Simulation summary

SnCu2Au2Sb (I4mm) by r²SCAN => unit cell dimension a 4.210 Å, lattice constant c 12.49 Å
Ba3SrMg8 (P3m1) by r²SCAN => unit cell dimension a 6.614 Å, lattice constant c 10.54 Å
MoTi5C4Si2 (P3m1), germanium-for-silicon substitution (next to 3 Mo and 3 Ti), on 1 of 8 sublattice sites by r²SCAN => unit cell dimension a 3.072 Å, lattice constant c 17.56 Å, average bond length at the dopant site (6 nearest neighbors) 2.664 Å, lattice volume change on a per-atom basis 0.319 %
TaLi7O6 (R3) by r²SCAN => unit cell dimension a 5.516 Å, lattice constant c 14.57 Å